gaseous AlH(NH3), name: amminehydridoaluminium
functional: ωB97M-V without VV10//ωB97X-D3(BJ)
dipole moment: 4.83 D

an isolated pair of neutral B and Os atoms, lowest electronic state found
functional: scalar-relativistic r2SCAN
energy of the second-lowest electron configuration found relative to the lowest at r = 1.5 Å: 0.09 eV

Si(100)(2×1)-Br, one Br atop each dimer atom, etch step (*Si)2SiBr2 + HBr(g) → (*Si)SiBr3 + *SiH (HBr breaking the Si-Si back bond; once the site has reacted with 1 Br2), 1.18 nm² cell
functional: HSE06-D3(BJ)//r2SCAN+rVV10
remark: not checked against measurements; includes the strain of a crowded layer; one ligand starts as a bridge to another atom
E_ads before reaction (negative = bound): -0.28 eV

amorphous In-Zn oxide (In:Zn = 1:3), O atom (bonded to 2 In and 2 Zn; 2.96 Å from the defect) at interstitial H (charge -1; as H on metal; nearest metals Zn at 1.6 Å, Zn at 1.9 Å, In at 2.9 Å, Zn at 3.0 Å and Zn at 3.0 Å)
functional: HSE06 on r2SCAN geometries
remark: such values missed their lab check; a learned potential made the glass; usually not the lowest form at this charge
¹⁷O C_Q: -1.98 MHz

B1 HfN, r2SCAN structure
functional: hybrid DFT (HSE06)
⟨vF⟩: 13.1 ×10⁵ m/s

wurtzite-type Al0.75Sc0.25N doped with beryllium on 4.17% of the cation sites and oxygen on 4.17% of the anion sites, stress-free, one quasi-random Al34Sc12Be2N46O2 cell
functional: hybrid DFT (HSE06)
open-circuit longitudinal sound velocity along the c axis: 9.32 km/s

Hf(NEt2)4 adsorbed on TiN(111), with a full layer of O in the places of the next N, and H on one O in three, coverage 0.62 per nm², intact
functional: r2SCAN+rVV10
remark: an idealized termination; at best metastable, as a reacted form is lower in r2SCAN+rVV10
distortion energy of the surface on adsorption: 0.16 eV
ΔE_def of the adsorbate: 0.39 eV
adsorbate-surface interaction energy E_int at the adsorbed geometry: -1.99 eV
non-local dispersion part of the adsorption energy: -1.07 eV

Rh(PF3)3* fragmentation step giving Rh(PF3)2* + PF3* on a RhAl(110) slab with an Al/Rh mixed termination
functional: r2SCAN+rVV10//rev-vdW-DF2
remark: this method puts whole depositions too far uphill
ΔrE for separately adsorbed species: -0.80 eV

amorphous InGaZnO4 (cooled at 270 K/ps), O atom (bonded to 1 In and 2 Ga; 2.92 Å from the defect) at interstitial H (charge -1; as H on metal; nearest metals Ga at 1.7 Å, In at 2.3 Å, Ga at 2.5 Å, Ga at 2.6 Å and Zn at 3.1 Å)
functional: LAK on r2SCAN geometries
remark: such values missed their lab check; a learned potential made the glass; usually not the lowest form at this charge
¹⁷O C_Q: 3.19 MHz

C-doped SiGe (F-43m, 2.2×10²⁰ cm⁻³, 0.926% of Si sites substituted), ordered alloy, periodic array of neutral dopants, at the undoped r2SCAN lattice, no spin-orbit coupling
functional: DFT (r2SCAN)
remark: not checked against measurements
host-band free-carrier density normalised to the dopant density: 0.00

gas-phase dissociative ionization e⁻ + borazine → H5B3N3 (SMILES [B]1NBNBN1) + H⁺ + 2 e⁻
functional: ωB97M-V//ωB97X-D3(BJ)
remark: not checked against measurements
thermodynamic threshold (T = 0 K): 18.11 eV

gas-phase reaction BCl2(OMe) → BCl2 + OMe
functional: a collision-limit estimate on r2SCAN-D4//PBE0-D3(BJ)
remark: not checked against measurements
upper bound on log10(k∞/s⁻¹) at 200 °C: -39.5
upper bound on log10(k∞/s⁻¹) at 300 °C: -29.3
upper bound on log10(k∞/s⁻¹) at 400 °C: -22.2

amorphous 1:3:2 indium-gallium-zinc oxide, In atom (bonded to 5 O; 2.23 Å from the defect) at an O vacancy (charge 0; the missing O was bonded to 2 In and 1 Ga; nearest metals Ga at 1.6 Å, In at 1.7 Å, In at 2.2 Å, Zn at 2.7 Å and Ga at 2.7 Å)
functional: DFT (r2SCAN)
remark: such values missed their lab check, which had only other elements; a learned potential made the glass; the sign means little, as η is near 1
¹¹⁵In nuclear quadrupole coupling constant (C_Q): 204 MHz
ηQ: 0.91

polar orthorhombic (Pca21) HfO2 with La on 6.25% of the cation sites, Al on 6.25% of the cation sites and compensating vacancies on 3.12% of the O sites, stress-free, one quasi-random Hf28La2Al2O62 cell, uniform polarization reversal with the polar and spacer layers swapping roles
functional: r2SCAN+rVV10
remark: the polar phase is strongly distorted; includes an atom's hop to another site
average displacement of the anions with respect to the cations: 0.470 Å
anion effective charge Z_eff averaged over its displacement: -1.96 e

HBr on Mo(110) with 8.0 preadsorbed N atoms per nm², 1.12 nm² cell
functional: rev-vdW-DF2
remark: this method missed its lab check on clean surfaces; it binds differently on the clean surface
change in adsorption energy relative to the clean surface (positive = weaker binding): 0.23 eV

a single Cu adatom on bare GaAs(110)
functional: rev-vdW-DF2
remark: the same calculation in r2SCAN+rVV10 missed its lab check on barriers; the adatom is metastable, as it's lower once it enters or rearranges the surface
adatom migration barrier for hopping in the most favorable direction: 0.084 eV
hopping diffusion barrier E_hop along the next-easiest direction after the easiest: 0.823 eV

AlN, ruthenium hopping between interstitial positions, path: the lowest for long-range travel within one plane, charge +2
functional: DFT (PBEsol)
remark: not checked against measurements
migration energy: 3.17 eV

dissociation of AsCl2 into AsCl and Cl in the gas phase
functional: r2SCAN-D4//ωB97X-D3(BJ)
remark: not checked against measurements
0 K bond dissociation energy: 3.24 eV

C–H bond cleavage in EtCpH* to give (EtCp)* and H* over Rh(211), EtCpH: 1-ethylcyclopentadiene
functional: rev-vdW-DF2
remark: this method missed its lab check
energy barrier for the surface reaction from the adsorbed initial state: 0.55 eV
energy of the activated complex relative to the reactant in the gas phase: -2.41 eV

gaseous P(iPr)Cl2, name: dichloro(isopropyl)phosphine
functional: ωB97M-V without VV10//ωB97X-D3(BJ)
remark: not checked against measurements
mean static electronic polarizability volume α′: 13.7 Å³

fluorinated wurtzite ZnO(10-10), with 11.9 F per nm², Cl atom (bonded to 2 Zn of the surface) of reacted HfCl4 (split into Cl3Hf (on F, O and Zn) and Cl (on Zn)), coverage 0.75 per nm²
functional: r2SCAN on r2SCAN+rVV10 geometries
remark: the surface is metastable, as it has a lower form; other products may be lower
Bader charge on Cl in the ground state: -0.56 e
q_Bader(Cl) with the core hole (hole charge included): 0.10 e
Bader electron gain ΔN of the adsorbate in response to core ionization (overestimates the transferred charge): 0.30

reaction HMe-amd* → Me-amd* + H* on Sc/Si-terminated ScSi(010) (axes c < a < b), HMe-amd: N,N'-dimethylacetamidine, Me-amd: N,N'-dimethylacetamidinate
functional: RPBE//rev-vdW-DF2
remark: the program warned about an electronic state
energy barrier for the surface reaction from the adsorbed initial state: 0.42 eV
energy of the activated complex relative to the reactant in the gas phase: -0.14 eV

clean W(110), reaction Hf(NMe2)4 → C8H23HfN4* + H* (by C-H scission; Hf(NMe2)4 = tetrakis(dimethylamido)hafnium) at a full inhibitor layer of methanesulfonic acid (bound by MeSO3H → CH3SO3* + ½ H2; 6.1 per nm²), 1.48 nm² cell
functional: r2SCAN+rVV10
remark: an inhibitor lifts off the surface, over an unknown barrier; an unconfirmed saddle; includes a rearrangement of the surface; the inhibitors move aside, over an unknown barrier
atoms-in-molecules (AIM) charge of the reacting W atom at the transition state: 0.17 e
atoms-in-molecules (AIM) charge of the reacting C atom at the transition state: 0.59 e
atoms-in-molecules (AIM) charge of the reacting H atom at the transition state: -0.26 e

amorphous In-Ga-O with In:Ga = 2:1, In atom (bonded to 6 O; 3.24 Å from the defect) at interstitial H (charge -1; as H on metal; nearest metals In at 1.8 Å, In at 2.2 Å, In at 2.5 Å, In at 3.0 Å and In at 3.2 Å)
functional: DFT (r2SCAN)
remark: such values missed their lab check, which had only other elements; a learned potential made the glass; usually not the lowest form at this charge; includes a lasting rearrangement of the glass; the sign means little, as η is near 1
¹¹⁵In nuclear quadrupole coupling constant (C_Q): 200 MHz
ηQ: 0.93